Calculated properties

With PET-OMAD-S (machine-learned potential), we obtain for Cu2O3 (space group Fdd2) an incompressibility of 104 GPa.

With PET-MAD-S 1.6 (machine-learned potential), we obtain for C3Ge2Si (space group Imm2) an incompressibility of 172 GPa.

Calculations on Ti4PdHg (space group P4/mmm, #123) with DFT-PBEsol yield an incompressibility of 138 GPa.

Calculations on Na2InAlS4 (space group I-4, #82) with DFT-PBEsol yield an incompressibility of 32 GPa.

Calculations on Cs4K2Rb2SeS3 (space group Fmm2, #42) with DFT-PBEsol yield an incompressibility of 16 GPa.

With PET-MAD-S 1.6+D3(BJ) (machine-learned potential), we obtain for Cs3LaSc2S6 (space group Cm, #8) an incompressibility of 47 GPa.

Calculations on SrZn2Bi2 (space group P-3m1, #164) with HSE12s yield an incompressibility of 40 GPa.

Calculations on NbGe2 (space group Fddd) with PET-OMat-S (machine-learned potential) yield an incompressibility of 142 GPa.

With DFT-PBEsol, we obtain for BaAuAs (space group P-6m2, #187) an incompressibility of 60 GPa.

Calculations on Hf2Al (space group P-62m, #189) with SOGGA yield an incompressibility of 116 GPa.

With DFT-PBEsol, we obtain for Ti2Si3C5 (space group Imm2, #44) an incompressibility of 195 GPa.

With PET-MAD-S 1.6+D3(BJ) (machine-learned potential), we obtain for FrAgCu2TeSe (space group Cm) (1 + 1 superlattice) (remark: doubtful: it relaxed to a cell whose proportions differ from the given one's by over 8%) an incompressibility of 19 GPa.

Calculations on YTa2Si2C (space group P4/mmm, #123) with DFT-PBEsol yield an incompressibility of 171 GPa.

Calculations on Ca3MgAg2 (space group P4/mmm) with PET-MAD-S 1.6 (machine-learned potential) yield an incompressibility of 35 GPa.

With DFT-HSE06, we obtain for Mg2ScPb (space group P4/mmm) an incompressibility of 54 GPa.

Calculations on ScHfIrPd (space group F-43m, #216) with DFT-HSE06 yield an incompressibility of 170 GPa.